{"compound": "BaGaSnH", "space_group": "P3m1", "method": "r2SCAN with independent particles and r2SCAN's gap, where absorption reaches 1 per μm", "photon energy at which absorption reaches 1 per μm [eV]": 0.62}
{"compound": "SrPd3Ga2", "space_group": "P6/mmm", "system": "at: L", "method": "r2SCAN, harmonic", "lowest optical phonon at Γ (negative if imaginary) by r2SCAN [cm⁻¹]": 45, "highest phonon at Γ without the LO shift by r2SCAN [cm⁻¹]": 233, "lowest phonon among the waves that double the cell (negative if imaginary) by r2SCAN [cm⁻¹]": -30, "most imaginary phonon (negative, or 0 if there is none) by r2SCAN [cm⁻¹]": -30, "top of the phonon spectrum by r2SCAN [cm⁻¹]": 260, "lowest phonon at L (negative if imaginary) by r2SCAN [cm⁻¹]": -30}
{"compound": "Sn2P2S6", "space_group": "R-3", "method": "r2SCAN+rVV10", "density-of-states mass of the electrons [mₑ]": 4.25, "electron mass in the lightest direction [mₑ]": 0.65, "electrons' distance to the next band at their edge [eV]": 1.00, "density-of-states mass of the holes [mₑ]": 2.93, "hole mass in the lightest direction [mₑ]": 0.71, "hole mass in the heaviest direction [mₑ]": 1.11}
{"compound": "Ba3I2F4", "space_group": "I4/mmm", "method": "r2SCAN", "net magnetic moment [μB/atom]": 0.0}